Crystal, Symmetry, Case, Method, Remark, Result
MnIn2GeO6, R3, "neutral indium antisite on the manganese site, 40 atoms per supercell", r2SCAN+rVV10, "doubtful: the moment doesn't fit the electron count, so bands are partly filled on this k-mesh", calculated widest gap near the Fermi level 0.915 eV; calculated gap between filled and empty levels 0.000 eV
InAlPSb, R3m, "(11-20) surface, 8.4 Å film", HSEsol+SOC, doubtful: it includes the strain energy of another functional's geometry, surface energy 0.42 J/m²
KAgReBr6, P312, -, r²SCAN, doubtful, calculated band gap 1.33 eV
Pb3SnS4, Pmm2, "neutral tin self-interstitial, 32-atom supercell, elemental reference states", BEEF-vdW, doubtful: it includes the strain energy of another functional's geometry, formation energy 3.65 eV
MgCd2STe2, Cm, "(010) surface, 6.6 Å film", PBEsol, -, ionization energy 5.63 eV
La3Ga3Al8, Immm, -, PBEsol, -, density of states within about 0.4 eV of the Fermi level 0.359 states/eV per atom
SrCo2Ga5(100), Immm, 4.0 Å thick layer, MACE-MPA-0 (machine-learned potential), -, surface energy 0.95 J/m²
In3Al2GaSb6, P31m, -, r²SCAN, -, longitudinal speed of sound in a polycrystal 4.046 km/s; transverse speed of sound in a polycrystal 2.280 km/s; elastic Debye temperature 237.4 K
Mg2AgInS4, Cm, -, AM05, -, calculated band gap 0.74 eV
orthorhombic EuI2, Pbca, -, PBEsol, -, magnetic moment 2.33 μB per atom
ZrTi2MoGe2, P4mm, -, PBEsol, -, volume 16.2 Å³ per atom
LiOH, P4/nmm, "neutral vacancy on the hydrogen sublattice, 24 atoms per supercell", B1WC, doubtful, calculated widest gap near the Fermi level 2.974 eV
PdPtAuZn, I4/mmm, -, HSE06, -, calculated band gap 0.00 eV
Pt3NiO8, -, "neutral vacancy on the platinum sublattice in a sheet, 36 atoms per supercell", BEEF-vdW, -, electron affinity 7.53 eV
InRhBr6, C2, -, rev-vdW-DF2, -, formation energy -0.88 eV per atom
TiMn2Sb, Fm-3m, "lead dopant on an antimony site, substitution level 1/8", PBEsol, -, density of states within about 0.4 eV of the Fermi level 0.822 states/eV per atom; spin polarisation near the Fermi level -54.41 %; net spin moment of the cell 8.505 μB; largest spin moment on one atom 0.731 μB
DySI, Pmmn, "sheet, 2 layers", rVV10, not the ground state, magnetic moment 1.67 μB per atom
Ir2RhGa4, I4/mmm, "neutral Rh-on-Ir antisite, 28-atom cell", r²SCAN, -, mean outward shift of the defect site's first shell of neighbours -0.002 Å; largest shift of a host atom 0.014 Å
Ti2Ni2Ga, P4/mbm, -, MACE-MPA-0 (machine-learned potential), -, shear modulus (Hill average) 52.10 GPa; Young's modulus (Hill average) 139.3 GPa; elastic constant C11 203.2 GPa; elastic constant C12 111.5 GPa; elastic constant C13 117.8 GPa; elastic constant C33 179.1 GPa
La2Pt2SbP, P3m1, -, SOGGA, doubtful: it includes the strain energy of another functional's geometry, formation energy -1.20 eV per atom
SrCo4Ge6(001), I-42m, 4.3 Å thick layer, r²SCAN, -, work function 4.94 eV
CuHgInTe3, Cm, "neutral copper self-interstitial, 36 atoms per supercell", r²SCAN, -, largest shift of a host atom 0.233 Å
Sc2HfB6, P6/mmm, -, PBEsol, -, lowest optical phonon at the zone centre (negative if imaginary) 222.9 cm⁻¹
HgZnS2(010), Pmc2_1, 6.9 Å thick layer, HSEsol, -, calculated smallest direct gap 2.252 eV